DFT results

Within r2SCAN, Ba2YNbO6 (Fm-3m) is found to have a density of 6.06 g/cm³, an energy above competing phases of -68 meV/atom and a cohesive energy of 6.56 eV/atom. As measured, it has a density of 6.11 g/cm³.

Within r2SCAN, Hg2Zr3C2 (R-3m) is found to have a density of 9.60 g/cm³, an energy above competing phases of -21 meV/atom, a cohesive energy of 5.49 eV/atom and a states at Fermi level of 0.34 per eV per atom.

Pb17BiTi6O36 (Cm) was studied in r2SCAN+rVV10, where its density equals 8.32 g/cm³, its energy above competing phases equals 120 meV/atom and its cohesive energy equals 4.89 eV/atom.

Bi2Sb3As3O12 (P-1) was studied in r2SCAN, where its density equals 5.81 g/cm³, its energy above competing phases equals 30 meV/atom and its cohesive energy equals 4.08 eV/atom.

Al9Ca3NaTe16 (P1) was studied in r2SCAN, where its density equals 4.40 g/cm³, its energy above competing phases equals 68 meV/atom and its cohesive energy equals 3.43 eV/atom.

ZrHgO3 (R-3c) was studied in r2SCAN, where its density equals 8.50 g/cm³, its energy above competing phases equals 91 meV/atom and its cohesive energy equals 5.25 eV/atom.

Rh4BiTe7 (R3) was studied in r2SCAN, where its density equals 9.09 g/cm³, its cohesive energy equals 3.75 eV/atom and its states at Fermi level equals 0.68 per eV per atom.

Within r2SCAN, Hf2SrNa2N4 (R-3m) is found to have a density of 6.34 g/cm³, an energy above competing phases of 81 meV/atom, a cohesive energy of 5.21 eV/atom and a states at Fermi level of 0.24 per eV per atom.

SnZr2Sr6O10S2 (P-1) was studied in r2SCAN, where its density equals 4.98 g/cm³, its energy above competing phases equals 17 meV/atom and its cohesive energy equals 5.89 eV/atom.

Pt6GeSi (I-42m) was studied in r2SCAN, where its density equals 17.57 g/cm³, its energy above competing phases equals 63 meV/atom, its cohesive energy equals 5.73 eV/atom and its states at Fermi level equals 0.19 per eV per atom.

Within r2SCAN, P4O6 (Cmcm) is found to have a density of 2.03 g/cm³, an energy above competing phases of 182 meV/atom and a cohesive energy of 4.66 eV/atom. Experiment gives P4O6 (P21/m) a density of 2.135 g/cm³ (294 K, dilatometry) and a cohesive energy of 4393.7 kJ/mol, or 4.5538 eV per atom (enthalpy of atomisation at 298 K).

Within r2SCANh, Cu16B15PS32 (P-4) is found to have a density of 4.03 g/cm³ and an energy above competing phases of 50 meV/atom.

Within LDA, Zr3Si2 (P4/mbm) is found to have a density of 6.15 g/cm³, an energy above competing phases of -35 meV/atom and a states at Fermi level of 0.79 per eV per atom. Measurements on Zr3Si2 (P4/mbm) find a density of 5.88 g/cm³ (U3Si2 type).

AlCa3LiAs2S2 (R3m) was studied in r2SCAN+rVV10, where its density equals 3.12 g/cm³, its energy above competing phases equals 16 meV/atom and its cohesive energy equals 4.34 eV/atom.

CdAg2SiTe2Se2 (C2) was studied in r2SCAN+rVV10, where its density equals 5.73 g/cm³, its energy above competing phases equals 60 meV/atom and its cohesive energy equals 3.15 eV/atom.

Ca10As2S7 (Cmc2_1) was studied in r2SCAN, where its density equals 2.76 g/cm³, its energy above competing phases equals 29 meV/atom and its cohesive energy equals 4.63 eV/atom.

Within r2SCAN, Pd4Te (P-42_1c) is found to have a density of 10.70 g/cm³, a cohesive energy of 3.93 eV/atom and a states at Fermi level of 0.40 per eV per atom. As measured, Pd4Te (primitive cubic) has a density of 11.4 g/cm³ (pycnometry).

GaSiS (R-3m) was studied in optB86b-vdW, where its density equals 3.33 g/cm³ and its energy above competing phases equals 26 meV/atom.

Within r2SCAN, Zr6O (P-31m) is found to have a density of 6.53 g/cm³, an energy above competing phases of 15 meV/atom, a cohesive energy of 6.14 eV/atom and a states at Fermi level of 0.57 per eV per atom.

La2SrSe4 (I-42d) was studied in r2SCAN, where its density equals 5.87 g/cm³, its energy above competing phases equals -6 meV/atom and its cohesive energy equals 5.19 eV/atom.

Ge3As2Te6 (R-3m) was studied in vdW-DF3-opt2, where its density equals 6.29 g/cm³ and its energy above competing phases equals 8 meV/atom. Experiment gives it a density of 6.29 g/cm³ (trigonal, X-ray density).

Within r2SCAN+rVV10, Ag2HgSnTe4 (I-42m) is found to have a density of 6.51 g/cm³, an energy above competing phases of 20 meV/atom, a cohesive energy of 2.71 eV/atom and a states at Fermi level of 0.01 per eV per atom.

Within HSE06+D3, W4N71H (P1) is found to have a density of 2.51 g/cm³.

Al2LiO2N (Pnnm) was studied in r2SCAN+rVV10, where its density equals 2.93 g/cm³, its energy above competing phases equals 33 meV/atom and its cohesive energy equals 5.80 eV/atom.

Zr3Y4Ce2O14Cl2F2 (P-3m1) was studied in r2SCAN+rVV10, where its density equals 5.54 g/cm³ and its cohesive energy equals 7.04 eV/atom.

Within r2SCAN+rVV10, Hf4Te9 (P-3m1) is found to have a density of 7.64 g/cm³, a cohesive energy of 4.62 eV/atom and a states at Fermi level of 0.435 per eV per atom.

Within r2SCAN, Mg5In2Ga4O24P4 (C2/m) is found to have a density of 4.58 g/cm³, an energy above competing phases of 38 meV/atom and a cohesive energy of 5.20 eV/atom.

Within PBEsol, SrGe7N10 (Pc) is found to have a density of 4.85 g/cm³.

Cs6PtGa4S10 (C2/m) was studied in r2SCAN, where its density equals 3.82 g/cm³, its energy above competing phases equals 21 meV/atom and its cohesive energy equals 3.61 eV/atom.

UAcGdO6 (P2_1/m) was studied in r2SCAN, where its density equals 9.21 g/cm³, its energy above competing phases equals 17 meV/atom and its cohesive energy equals 6.97 eV/atom.

Within r2SCAN+U+rVV10, CuZr2O5 (P21/c) is found to have a density of 5.94 g/cm³ and an energy above competing phases of 66 meV/atom.

Within r2SCAN, InAgSiS4 (I-4) is found to have a density of 3.72 g/cm³, an energy above competing phases of 2 meV/atom and a cohesive energy of 3.77 eV/atom.